First-principles data

Q: What does r2SCAN+rVV10 give for orthorhombic BiGe2La2 in Cmmm?
A: The electric field gradient Vzz at La is 4.71 ×10²¹ V/m², the La quadrupolar asymmetry parameter ηQ is 0.62, the La NQCC (absolute value) is 23.5 MHz, the highest-frequency La NQR line is 4.82 MHz, the electric field gradient Vzz at Ge is -12.4 ×10²¹ V/m² and the Ge quadrupolar asymmetry parameter ηQ is 0.28.

Task: estimate the r2SCAN result for Li3PmY2S6 in C2/m.
Answer: E_form -2.10 eV per atom